Simulation summary

At the DFT (PBEsol) level, YBrClI [P-1] shows a density of 4.530 g/cm³, a mean distance to the nearest neighbour of 2.836 Å, a lattice constant a of 7.775 Å, a lattice constant b of 7.880 Å, a lattice constant c of 8.148 Å and a mean distance from the Y site to its 9 nearest neighbours of 3.026 Å. According to DFT (r2SCAN), A15 AlMo3 [Pm-3n] (-1% uniaxial strain along [111]) has a volume of 15 Å³ per atom.